GeO (P63mc) was studied in LDA, where its calculated minimum direct band gap equals 1.766 eV.
MgHgSi2P4 (I-4) was studied in M05-2X, where its calculated minimum direct band gap equals 4.073 eV.
Within HISS, Al₂InSc₂N₅ (R3m) is found to have a calculated minimum direct band gap of 3.474 eV.
Ag₂SrSe₂ (P3̄m1) was studied in HISS+SOC, where its calculated minimum direct band gap equals 1.758 eV, its hole eff. mass (directional harmonic avg.) equals 0.327 m₀, its Hill-averaged shear modulus GH equals 22.56 GPa, its Hill-averaged Young's modulus equals 59.07 GPa, its elastic stiffness coefficient c11 equals 86.72 GPa and its elastic stiffness coefficient c12 equals 35.56 GPa.